{"compound": "gaseous AsOF2", "system": "name: difluorooxoarsenic", "method": "ωB97X-D3(BJ)", "harmonic wavenumber (mode 1 of 6 in ascending order) [cm-1]": 188, "harmonic wavenumber (mode 2 of 6 in ascending order) [cm-1]": 254, "harmonic wavenumber (mode 3 of 6 in ascending order) [cm-1]": 277, "harmonic wavenumber (mode 4 of 6 in ascending order) [cm-1]": 707, "harmonic wavenumber (mode 5 of 6 in ascending order) [cm-1]": 710, "harmonic wavenumber (mode 6 of 6 in ascending order) [cm-1]": 784}
{"compound": "clean Si(001)-2×1", "system": "band of the symmetric B-H stretch of BH2 bonded to Si (one mode per cell) at the reacting site after the step BH3(g) → BH2* + H* (at the two atoms of one dimer (bare Si and bare Si)), 2.4 nm² cell", "method": "r²SCAN+rVV10", "remark": "the product may have lower forms", "harmonic wavenumber [cm-1]": 2561, "anharmonic wavenumber (Morse estimate) [cm-1]": 2461, "harmonic wavenumber with D in place of H [cm-1]": 1852}
{"compound": "gaseous BBr3", "system": "name: boron tribromide", "method": "ωB97X-D3(BJ)", "harmonic wavenumber (mode 1 of 6 in ascending order) [cm-1]": 152, "harmonic wavenumber (mode 2 of 6 in ascending order) [cm-1]": 153, "harmonic wavenumber (mode 3 of 6 in ascending order) [cm-1]": 289, "harmonic wavenumber (mode 4 of 6 in ascending order) [cm-1]": 390, "harmonic wavenumber (mode 5 of 6 in ascending order) [cm-1]": 862, "harmonic wavenumber (mode 6 of 6 in ascending order) [cm-1]": 863}
{"compound": "corundum (aluminum(III) oxide)", "system": "defect pair of carbon replacing aluminum and a hydrogen interstitial defect (C_Al–H_i), charge 0, C3 symmetry, local vibrational mode: the highest of 4, mainly a stretch of C-H", "method": "PBEsol at r²SCAN's lattice", "harmonic wavenumber [cm-1]": 3505}
{"compound": "zinc-blende Si0.5Ge0.5", "system": "defect pair of a silicon vacancy and a hydrogen interstitial defect (V_Si–H_i), an ordered alloy, charge -1, C3v symmetry, local vibrational mode: the 2nd highest of 2, a bend or wag of H across its bond to Ge, 2-fold degenerate", "method": "RPBE at r²SCAN's lattice", "remark": "the ground state's spin is unsure; another spin is lower in r2SCAN", "harmonic wavenumber (64-site cell, one k-point) [cm-1]": 479}
{"compound": "HfSiO4", "space_group": "I41/amd", "system": "Si on Hf's site next to interstitial H, charge -1, C1 symmetry, local vibrational mode: the 3rd highest of 4, mostly of atoms other than the defect's H and Si, in a phonon gap", "method": "PBEsol at r²SCAN's lattice", "remark": "its lab check passed, but had no case like this", "harmonic wavenumber [cm-1]": 818}
{"compound": "wurtzite gallium mononitride", "space_group": "#186", "system": "defect pair of scandium replacing gallium and a hydrogen interstitial defect (Sc_Ga–H_i), charge +1, Cs symmetry, local vibrational mode: the highest of 5, mainly a stretch of N-H", "method": "r²SCAN", "harmonic wavenumber [cm-1]": 3340, "harmonic wavenumber (D in place of the defect's H) [cm-1]": 2439, "harmonic wavenumber (¹⁵N in place of ¹⁴N at an N 1.02 Å from the defect's H) [cm-1]": 3332}
{"compound": "alpha-cristobalite SiO2 (101) surface carrying 4.9 × 10¹⁴ single silanols/cm²", "system": "band of the Si-O stretch of O bonded to Hf and Si (mixed with the symmetric Hf-O stretch of O bonded to Hf and Si; the higher in wavenumber of 2 such; one mode per cell) at the reacting site after the step Hf-O-H* + SiCl4 → Hf-O-SiCl3* + HCl (earlier: HfCl4 binds at O-H and loses Cl as HCl, then H2O replaces the grafted group's Cl with OH, releasing HCl (three times)), cell covering 1.6 square nanometres", "method": "rev-vdW-DF2", "remark": "such values missed their lab check in r2SCAN+rVV10; the product may have lower forms", "harmonic wavenumber [cm-1]": 1036}